Ru(CO)2 on the (0001) surface of ruthenium precovered with 9.8 oxygen atoms per nm², cell cross-section 1.02 nm^2; optB88-vdW//rev-vdW-DF2 (remark: the same calculation in rev-vdW-DF2 missed its lab check on clean surfaces); formation energy (against Ru(s), CH4(g), H2O(g) and H2(g)): 3.52 eV; change in adsorption energy from the clean surface (positive if weaker): 0.82 eV